Calculated properties

compound  space group  case  theory  result
YAl3N4  Cm  -  r2SCAN+rVV10  modulus of rigidity (G) 63 GPa; modulus of elasticity in tension 167 GPa
WTc3  P42/mmc  (201) surface  r²SCAN  E_vac − E_F 4.51 eV
Nd2MgO3  Immm  spin-orbit: if heavy  r2SCAN with the coupling to phonons  γ (r2SCAN, with SOC correction if any) 1.48 mJ/(mol K²)
Ba3W2O9  R-3c  temperature: 300  Boltzmann equation in PET-MAD, on a structure that the potential relaxed and DFT didn't  relative weight of the Wigner coherence term in κ_lat at 300 K (BTE with an ML interatomic potential) 19.41 %; τ_4ph⁻¹/τ_tot⁻¹ for heat-carrying phonons at T = 300 K (machine-learned potential, Boltzmann equation) 5.9 %; MLIP-BTE mean free path Λ_50 at 50% thermal conductivity accumulation at 300 K 8.3 nm; lattice thermal conductivity along the a axis at 300 K from the Boltzmann transport equation with a machine learning interatomic potential 1.46 W/m·K; κ_lat along the b axis at 300 K from the phonon Boltzmann equation with a machine-learned potential 1.46 W/m·K; κ_ph ∥ c (300 K, BTE, ML potential) 1.82 W/m·K
Ir8Pt8BeSi7(3 1 0) surface  F-43m  -  r²SCAN  E_vac − E_F 4.87 eV
CdAs4  P41212  temperature: 300  self-consistent phonons (a learned potential corrected by r2SCAN+rVV10, on DFT's structure as the potential relaxed it when warm)  lowest static mode wavenumber in the superlattice at 300 K from SCPH using an r2SCAN-corrected machine-learned force field 15 cm⁻¹; static frequency of the softest cell-doubling mode at 300 K (SCPH, r2SCAN-corrected potential) 15 cm⁻¹; static frequency of the lowest-lying zone-centre optic mode at 300 K by SCPH with an interatomic potential corrected to the r2SCAN level 20 cm⁻¹; anharmonicity score σ^A at 300 K from SCPH using an r2SCAN+rVV10-corrected MLIP 0.22; mean atomic volume at 300 K by SCPH with an r²SCAN-corrected machine-learned force field 24.36 Å³/atom; SCPH phonon free energy at 300 K using a machine-learned potential corrected to r2SCAN -37.5 meV atom⁻¹
HgBe4TeSe3  P3m1  -  r²SCAN  volume 19.9 Å³/atom
ZnTa2O6  P-3  -  HSE06  net magnetization 0.00 μB/atom
HoNbB4  P6/mmm  -  PBEsol  electrical resistivity at 300 K 7.7 micro-ohm cm
Ti3Al7C2  P-3m1  -  r²SCAN  density 3.35 g/cm³; energy relative to the most stable decomposition products 106 meV atom⁻¹; crystal binding energy relative to isolated atoms 4.93 eV per atom; DOS at the Fermi level 0.39 per eV per atom
RaAu  Pnma  (210) surface  r²SCAN  E_vac − E_F 2.32 eV
LaNpO4  P4/mmm  -  r2SCAN+U  ΔH_f -3.51 eV per atom
K2In2BiSb  C2/m  -  r2SCAN+rVV10  bulk modulus K 24 GPa
MgAl3(NO2)F12  R-3m  -  r2SCAN+rVV10  ΔH_f -3.17 eV per atom
RbHf6(CN2)2F21  C2/m  -  r2SCANh  optical permittivity ε_opt 2.41; frequency of the lowest-lying optic mode at the zone centre 18 cm⁻¹; highest Γ-point phonon frequency including LO–TO splitting 2314 cm⁻¹
BaCu3Te3  P63/m  -  r2SCAN+rVV10  modulus of rigidity (G) 16 GPa; modulus of elasticity in tension 40 GPa